DFT results

We ran r2SCAN+U and HSE06 on Cl2CoO6Se2Sr2 (P2_1/c) and found that its high-frequency relative permittivity is 3.27, its ionic dielectric constant is 7.44, its real part of the refractive index is 1.81, its birefringence Δn is 0.090, its sub-bandgap reflectance is 0.083 and its electronic polarizability volume is 21.9 Å³ per formula unit.